First-principles data

crystal; symmetry; functional; remark; result
Fe2MgCu3O8; R-3m, No. 166; r2SCAN+U; may be too low, without LO-TO splitting; ω_max 662 cm-1
PtScSi; Pnma, No. 62; DFT-r2SCAN; -; "ω_max 388 cm-1; first moment of the normalized phonon density of states 202 cm-1; Debye temperature from the mean phonon frequency 387 K; largest phonon band gap 43 cm-1; ZPVE 37.5 meV/atom; constant-volume specific heat capacity at 298 K 0.254 J/(g K)"
Fe2TlS3; P2_1/m, No. 11; DFT-r2SCAN; -; "ω_max 409 cm-1; highest zone-centre LO frequency 404 cm-1; first moment of the normalized phonon density of states 190 cm-1; Debye temperature from the mean phonon frequency 364 K; largest phonon band gap 69 cm-1; ZPVE 35.3 meV/atom"
Mg2CdZn2S5; I-4m2; DFT-r2SCAN; -; "ω_max 416 cm-1; first moment of the normalized phonon density of states 218 cm-1; Debye temperature from the mean phonon frequency 419 K; largest phonon band gap 16 cm-1; ZPVE 40.6 meV/atom; constant-volume specific heat capacity at 298 K 0.495 J/(g K)"